Compound	Space group	Functional	Bandwidth of hyperbolic dispersion [eV]	avg. Im ε_inter for λ from 800 to 2500 nm
IrMg3Y4	P4/mmm, no. 123	DFT (r2SCAN)	0.00	28
Ni3B	Pnma	DFT (r2SCAN)	0.00	55